compound & space group & case & theory & remark & result \\
\hline
InP & F-43m & ordered Cd-for-In substitution (1 per 8 In sites), neutral In₇CdP₈ supercell, space group F-43m, uniaxial tension along [111], all other stress components relaxed & r²SCAN & - & true stress at 1% tensile strain 0.87 GPa; true stress at 2.5% tensile strain 2.20 GPa; true stress at 5% tensile strain 4.51 GPa; true stress at 7.5% tensile strain 6.83 GPa; true stress at 10% tensile strain 9.04 GPa; true stress at 12.5% tensile strain 10.9 GPa \\
RuSi & Pm-3m & constant hydrostatic P = 8 GPa, tension ∥ [111], other σ_ij relaxed, σ and ε referenced to the state under P alone & GGA-PBEsol & past the first instability in r2SCAN & true stress at 10% tensile strain 19.7 GPa; true stress at 12.5% tensile strain 22.2 GPa; true stress at 15% tensile strain 23.8 GPa; true stress at 17.5% tensile strain 24.8 GPa; true stress at 20% tensile strain 25.4 GPa; true stress at 22.5% tensile strain 25.6 GPa \\
Mo & Im-3m & ordered Pt-for-Mo substitution (1 per 16 Mo sites), neutral Mo₁₅Pt supercell, space group Pm-3m, uniaxial tension along [100], transverse stresses relaxed & GGA-PBEsol & - & true stress at 1% tensile strain 3.16 GPa; true stress at 2.5% tensile strain 7.47 GPa; true stress at 5% tensile strain 13.6 GPa; true stress at 7.5% tensile strain 18.2 GPa; true stress at 8.8% tensile strain 19.7 GPa; true stress at 10% tensile strain 20.7 GPa \\
AlAs & F-43m & constant hydrostatic P = 8 GPa, tension ∥ [100], other σ_ij relaxed, σ and ε referenced to the state under P alone & RPBE & - & true stress at 1% tensile strain 0.74 GPa; true stress at 2.5% tensile strain 1.94 GPa; true stress at 5% tensile strain 4.11 GPa; true stress at 7.5% tensile strain 6.48 GPa; true stress at 10% tensile strain 9.07 GPa; true stress at 12.5% tensile strain 11.8 GPa \\